First-principles data

Ta$_{2}$Ti$_{3}$Ir [R-3m, no. 166] was studied in r²SCAN+rVV10, where its DOS within ~0.4 eV of E$_{F}$ equals 0.747 states/eV per atom.
Within LDA, MgCdRh$_{2}$Ge [Cm, no. 8] is found to have a DOS within ~0.4 eV of E$_{F}$ of 0.428 states/eV per atom.
Within r²SCAN+D3(BJ)+SOC, TaPt$_{2}$S$_{3}$TeSe$_{2}$ [Cm, no. 8] is found to have a DOS within ~0.4 eV of E$_{F}$ of 0.357 states/eV per atom.
K$_{2}$AuBr$_{2}$Cl$_{2}$ [Cmmm, no. 65] was studied in MS-PBEl (remark: doubtful: a missing or small moment may come from starting with too little spin, or none), where its DOS within ~0.4 eV of E$_{F}$ equals 0.352 states/eV per atom.